BaMgOS [P63mc], on the lattice of BaCdOS
functional: PBEsol+U
static dielectric constant: 10.7

tetragonal calcium selenate [I-4, no. 82]
functional: DFT (PBEsol)
static dielectric constant: 3.8

In3AlP3As [Amm2]
functional: DFT (PBEsol)
remark: doubtful
static dielectric constant: 13.6

cesium silver bismuth chloride double perovskite [Fm-3m, no. 225], -2.4% biaxial strain parallel to (001)
functional: DFT (PBEsol)
static dielectric constant: 13.8

tetragonal CsMg4Bi3 [P4/mmm, no. 123]
functional: DFT (PBEsol)
remark: doubtful
static dielectric constant: 17.6

monoclinic Mg2Si2GeO8 [C2, no. 5]
functional: DFT (PBEsol)
static dielectric constant: 9.8

tetragonal BaCu2O2 [I41/amd, no. 141]
functional: r2SCAN+D3(BJ)
static dielectric constant: 14.4

Sc2ZnTiO6 [R-3]
functional: DFT (PBEsol)
static dielectric constant: 34.3

BeCd2Zn2Te5 [Imm2]
functional: r2SCAN meta-GGA
static dielectric constant: 10.4

CaMgIn4O8 [Pm]
functional: DFT (PBEsol)
static dielectric constant: 15.3

ilmenite CdSnO3 [R-3], +1.5% uniaxial strain along [11-20]
functional: r2SCAN+D3(BJ)
static dielectric constant: 11.5

cubic Rb2PdH6 [Fm-3m, no. 225], +1.6% uniaxial strain parallel to [110]
functional: r2SCAN meta-GGA
static dielectric constant: 5.4

tetragonal zinc gallium telluride [P-42m, no. 111], in the ZnAl2Te4 lattice
functional: r2SCAN meta-GGA
remark: doubtful
static dielectric constant: 12.0

H4SnNBr3 [R3]
functional: DFT (PBEsol)
remark: doubtful: two programs disagree under PBEsol
static dielectric constant: 17.2

tetragonal ordered Mg0.4Cd0.2Zn0.4Te [I-4m2, no. 119]
functional: r2SCAN meta-GGA
static dielectric constant: 9.2

Rb2InScS4 [P2/m], on the lattice of Rb2YScS4
functional: r2SCAN+D3(BJ)-ATM
static dielectric constant: 14.3

tetragonal CsNaCdTe2 [I-4m2, no. 119]
functional: DFT (PBEsol)
remark: doubtful
static dielectric constant: 12.2

FrRbK2OCl2 [I4mm]
functional: r2SCAN+D3(BJ)-ATM
static dielectric constant: 8.8

tetragonal ordered Ba0.5Ca0.5InAlTe4 [P422, no. 89], -2% biaxial strain parallel to (001)
functional: DFT (PBEsol)
remark: doubtful
static dielectric constant: 14.0

BeCd3S4 [P-43m], -0.5% biaxial strain in the (001) plane
functional: r2SCAN meta-GGA
static dielectric constant: 9.0

cubic NaKHgTe [F-43m, no. 216]
functional: DFT (PBEsol)
static dielectric constant: 18.2

monoclinic ordered MgS0.25Te0.75 [Cm, no. 8], -2% biaxial strain parallel to (001)
functional: DFT (PBEsol)
static dielectric constant: 7.9

monoclinic SrH4O2BrCl [Cm, no. 8]
functional: DFT-LDA
static dielectric constant: 5.2

tetragonal ordered CdS0.4Te0.6 [I-4m2, no. 119]
functional: r2SCAN meta-GGA
remark: doubtful
static dielectric constant: 10.5

diamond (carbon), (110)-plane biaxial strain: +3%, cell clamped out of plane
functional: r2SCAN meta-GGA
static dielectric constant: 5.9
measured: unstrained C (diamond, Fd-3m): static permittivity 5.5

tetragonal Rb2SeBr4 [I4/mmm, no. 139], +1% biaxial strain parallel to (110)
functional: DFT (PBEsol)
static dielectric constant: 7.1

rhombohedral KMg2BO3Br2 [R32, no. 155]
functional: DFT (PBEsol)
static dielectric constant: 4.5

Sr6SnO8 [Fm-3m]
functional: r2SCAN meta-GGA
static dielectric constant: 12.1

tetragonal ordered Mg0.6Zn0.4Se [I-4m2, no. 119]
functional: r2SCAN meta-GGA
static dielectric constant: 7.8

trigonal LiHgBiF6 [P3, no. 143]
functional: DFT (PBEsol)
remark: doubtful: two programs disagree under PBEsol
static dielectric constant: 29.1

tetragonal TiSi4C5 [I-4, no. 82], +3.6% biaxial strain parallel to (001)
functional: DFT (PBEsol)
static dielectric constant: 14.7

NaIO3 [R3c]
functional: r2SCAN meta-GGA
static dielectric constant: 7.2